DFT results

PET-MAD (a learned potential) predicts that Si hopping along O-Si⁴⁺-O at a Si(001)/SiO2 interface, model A (around 19: Si-O-Si 144° and 155°) at +0.7% strain has a formation energy relative to the atom in crystalline Si of 3.00 eV and a migration barrier of 2.16 eV. HSE06 (VASP, on relaxed structures) gives Be migration along O–Si⁴⁺–O at the Si(001)/SiO2 interface (model A, site 15, Si–O–Si angles 140° and 139°) a formation energy relative to the atom in crystalline Si of -0.97 eV and a migration barrier of 2.11 eV. PET-MAD (a learned potential, unrelaxed) gives a substitutional Ga dopant on the Si site with 7 Ti and 2 Si neighbours (site 11) in an amorphous Ti0.50(Si,Ge)0.50 contact layer on Si0.5Ge0.5 (sample 7) a segregation energy from the bulk of 0.295 eV. HSE06 + spin-orbit coupling gives sample 3 of the junction between Si0.5Ge0.5 and amorphous Ti0.33(Si,Ge)0.67 with In in place of Ge (atomic layer 1, site 3, first coordination shell: 2 Ti, 1 Ge, 2 Si) a segregation energy from the bulk of -1.29 eV and a shift of the electron barrier of 0.316 eV.